Computed values

| Compound | Space group | Case | Functional | Ionization energy [eV] |
|---|---|---|---|---|
| (100) indium(II) selenide surface | Pnnm, No. 58 | Se-terminated, with In and Se beneath, from the bulk band edges | hybrid DFT (HSE06) | 6.65 |